Computed values

| Formula | System | Theory | Remark | Specific resistance added to the clean boundary's [fΩ m²] | Specific resistance [fΩ m²] | Mean electron reflection probability [%] | Landauer conductance per area [×10¹⁵ S/m²] |
|---|---|---|---|---|---|---|---|
| H at the Σ9 (114)[1$\bar{1}$0] symmetric tilt boundary in body-centred cubic W | at interstitial sites, 2.35 atoms nm⁻² of solute | LAK + Landauer transport | the same calculation in r2SCAN missed its lab check on pure metals' clean boundaries; may not be converged | -0.040 | 1.50 | 53.5 | 0.3561 |
| Σ17 (530)[001] symmetric tilt boundary in bcc molybdenum containing manganese impurities | dopant on Mo site, 1.15 dopant atoms/nm² | LDA + Landauer transport | the same calculation in r2SCAN missed its lab check on pure metals' clean boundaries; what a magnetic solute adds depends strongly on the functional; the functionals differ on the solute's moment; may not be converged; its magnetic state is unsure | -0.021 | 0.773 | 49.2 | 0.6363 |
| molybdenum at a Σ3 (112)[1$\bar{1}$0] symmetrical tilt grain boundary in face-centered cubic copper | dopant on Cu site, 1.6 dopant atoms/nm² | LDA + Landauer transport | the same calculation in r2SCAN missed its lab check on pure metals' clean boundaries; what a magnetic solute adds depends strongly on the functional; the functionals differ on the solute's moment; may not be converged; its magnetic state is unsure | 0.552 | 0.653 | 42.4 | 0.6493 |
| Ru at the Σ7 (321) symmetric tilt boundary with a [$\bar{1}$11] tilt axis in fcc iridium | dopant on Ir site, 3.62 dopant atoms/nm² | PBEsol + SOC + Landauer transport | the same calculation in r2SCAN missed its lab check on pure metals' clean boundaries; the solute hardly binds there; the solute's site lies off the boundary plane; may not be converged | 0.057 | 0.800 | 60.5 | 0.7557 |
| substitutional Mn on the Ni site at the Σ7(321)[$\bar{1}$11] symmetric tilt grain boundary in CsCl-type NiAl | number of solute atoms per unit GB area = 3.26 nm⁻² | r2SCAN + Landauer transport | this method missed its lab check on pure metals' clean boundaries; the functionals differ widely on the added resistance; what a magnetic solute adds depends strongly on the functional; may not be converged | 0.059 | 0.798 | 45.5 | 0.5702 |
| Cl on the Al site at the Σ3 (112)[1-10] symmetric tilt GB in L1_2 Al3Sc | GB solute coverage = 0.61 atoms nm⁻² | LAK + Landauer transport | the same calculation in r2SCAN missed its lab check on pure metals' clean boundaries; may not be converged | 0.15 | 1.92 | 51.9 | 0.2698 |